With PBE, we obtain for CsCl-type ruthenium monoaluminide (remark: without LO-TO splitting) a highest optical phonon frequency at Γ of 309 cm^-1. Calculations on Cd2AsCl (R3m) with PET-OMat-S+D3(BJ) (machine-learned potential) (remark: without LO-TO splitting) yield a highest optical phonon frequency at Γ of 214 cm^-1.